{"formula": "BaGe4O9", "sg": "P321", "xc": "r²SCAN", "remark": "without LO-TO splitting", "highest zone-center phonon [cm⁻¹]": 901}
{"formula": "Sr2HgPAs", "sg": "Cmc21", "xc": "r²SCAN", "remark": "without LO-TO splitting", "highest zone-center phonon [cm⁻¹]": 240}
{"formula": "tetragonal Cu5Ni2Pt", "sg": "I4/mmm, No. 139", "xc": "HSE", "remark": "without LO-TO splitting", "highest zone-center phonon [cm⁻¹]": 256}
{"formula": "tetragonal GeI6K2", "sg": "I4/m, No. 87", "xc": "PBEsol+D3", "remark": "without LO-TO splitting", "highest zone-center phonon [cm⁻¹]": 175}